{"compound": "anatase-type ZrO2", "space_group": "I4_1/amd, No. 141", "measured": "ZrO2 (phase not stated): formation enthalpy -1100.8 kJ/mol (298 K)", "method": "LDA", "remark": "doubtful: it includes the strain energy of another functional's geometry", "formation energy [eV per atom]": -3.80}
{"compound": "V2Mo", "space_group": "P6_3/mmc, No. 194", "method": "PBEsol", "density [g/cm³]": 7.880, "mean distance to the nearest neighbour [Å]": 2.560, "lattice constant a [Å]": 4.911, "lattice constant c [Å]": 7.983, "mean distance from the V site to its 6 nearest neighbours [Å]": 2.460}
{"compound": "MgBePb4S6", "space_group": "Cm, No. 8", "method": "r²SCANh", "calculated smallest direct gap [eV]": 2.818}
{"compound": "Zr4Au4AlGa3", "space_group": "P-43m", "method": "r2SCAN", "reflectance at 589 nm [%]": 52.72, "refractive index at 589 nm": 5.327, "extinction coefficient at 589 nm": 2.245, "extinction coefficient at 193 nm": 2.045}
{"compound": "MgZn5Se6", "space_group": "P-62m", "method": "PBEsol", "volume [Å³ per atom]": 22.4}
{"compound": "GaSb3S3Te3", "space_group": "Pm", "system": "-1.5% uniaxial strain along [010]", "method": "r²SCAN+D3(BJ)", "remark": "doubtful", "extinction coefficient at 589 nm": 2.894}
{"compound": "NaCdPS4", "space_group": "I-4, No. 82", "method": "LDA", "hole mass (harmonic mean over directions) [m_e]": 1.604}
{"compound": "Sr6N2BiAs", "space_group": "Fm-3m", "method": "PET-OMAD-S+D3(BJ) (machine-learned potential)", "bulk modulus [GPa]": 54}
{"compound": "W2NbS6", "space_group": "P-6m2", "method": "HSE06+D3(BJ)", "calculated band gap [eV]": 0.00}
{"compound": "MgIn2ZnSn2", "space_group": "Ibam", "method": "PBEsol", "density of states within about 0.4 eV of the Fermi level [states/eV per atom]": 0.388}
{"compound": "CoPtCu5", "space_group": "R3m, No. 160", "system": "(0001)-plane biaxial strain: -2.4%", "method": "SevenNet-l3i5 (machine-learned potential)", "energy relative to the unstrained cell [meV/atom]": 15.88, "mean in-plane stress, positive in tension [GPa]": -8.829}
{"compound": "KNaTl2Cl8", "space_group": "I-4", "system": "-3% uniaxial strain along [100], other dimensions held", "method": "DD-r²SCANH", "calculated band gap [eV]": 4.74}